| Compound | Symmetry | System | Functional | Nearest-neighbour I–Al distance, charge state +1 [angstrom] | Displacement of I from the lattice site in charge state +1 [angstrom] | Nearest-neighbour I–Al distance, charge state 0 [angstrom] | Displacement of I from the lattice site in charge state 0 [angstrom] |
|---|---|---|---|---|---|---|---|
| ordered In0.25Al0.75As | P-43m, no. 215 | point defect I_As, alloy with ordered site occupancies | r2SCAN meta-GGA | 2.78 | 0.02 | 2.79 | 0.18 |